Computed values

CrNbSe5 (P21/m) / r2SCAN+rVV10 / exfoliation energy: 27.4 meV/Å²
triclinic Si$_{4}$B$_{2}$O$_{11}$ (No. 2) / r2SCAN+rVV10 / exfoliation energy: 9.3 meV/Å²